DyTi2InGa3 (space group Fmm2) by GGA-PBEsol => net spin moment 0.7 μB/atom